{"formula": "ZrSe2 (zirconium diselenide)", "sg": "#227", "case": "(111)-oriented surface", "xc": "r2SCAN", "surface energy [J/m^2]": 0.64}
{"formula": "Ga2TiO5", "sg": "P21/c", "case": "(130) surface", "xc": "r2SCAN", "surface energy [J/m^2]": 0.98}
{"formula": "Ca-Pt compound Ca5Pt3", "sg": "#140", "case": "(211)-oriented surface", "xc": "r2SCAN", "remark": "perhaps lowered by a distortion", "surface energy [J/m^2]": 0.74}
{"formula": "ZrGeTe(001) surface", "sg": "#129", "xc": "r2SCAN", "surface energy [J/m^2]": 0.07}
{"formula": "Al2CS(101) surface", "sg": "#122", "xc": "r2SCAN", "remark": "may be polar", "surface energy [J/m^2]": 1.83}
{"formula": "ordered CdSnSb0.5As1.5(110) surface", "sg": "#5", "xc": "r2SCAN+rVV10", "surface energy [J/m^2]": 0.71}
{"formula": "CaYHf2N4", "sg": "R-3m", "case": "(01-18) surface", "xc": "r2SCAN", "surface energy [J/m^2]": 1.28}
{"formula": "strontium magnesium selenide Sr2MgSe3", "sg": "#36", "case": "(001)-oriented surface", "xc": "r2SCAN+rVV10", "surface energy [J/m^2]": 0.48}
{"formula": "NaTi9Ta4NS25(0001) surface", "sg": "#143", "xc": "r2SCAN", "surface energy [J/m^2]": 0.06}
{"formula": "Cs12(HF)(SH)6(SeH)4Te(101) surface", "sg": "#6", "xc": "r2SCAN+rVV10", "surface energy [J/m^2]": 0.23}
{"formula": "ordered Sn0.5Ge0.5O2(011) surface", "sg": "#14", "xc": "r2SCAN", "surface energy [J/m^2]": 1.13}
{"formula": "Ac3IrC4", "sg": "C2/m", "case": "(20-1) surface", "xc": "r2SCAN+rVV10", "surface energy [J/m^2]": 1.22}
{"formula": "Y2HfO4F2", "sg": "P-3m1", "case": "(0001) surface", "xc": "r2SCAN+rVV10", "surface energy [J/m^2]": 0.58}
{"formula": "Ta35WN18", "sg": "P1", "case": "(2-10) surface", "xc": "r2SCAN", "surface energy [J/m^2]": 3.02}
{"formula": "MgGa2SiN4(101) surface", "sg": "#121", "xc": "r2SCAN+rVV10", "surface energy [J/m^2]": 2.82}
{"formula": "strontium lanthanum oxide Sr29La2O32", "sg": "#139", "case": "(100)-oriented surface", "xc": "r2SCAN", "surface energy [J/m^2]": 0.63}